{"compound": "a regular Si-Si bond with added H near the interface of SiO2 on relaxed Si0.25Ge0.75(001)", "system": "0.7 Å into the Si0.25Ge0.75 from interface 2", "method": "DFT-r2SCAN", "remark": "one site in one model; the passivant doesn't stay bonded at the defect; the defect moves or rebonds away from this site; its rebonding leaves an atom further out short of a bond; not checked against measurements", "dissociation energy to interstitial H 8.6 Å inside the Si0.25Ge0.75, Fermi level at the middle of the Si0.25Ge0.75 band gap [eV]": 0.47, "E_bind(H) w.r.t. H_i 8.6 Å into Si0.25Ge0.75, positive if bound, E_F at CBM(Si0.25Ge0.75) [eV]": 0.47}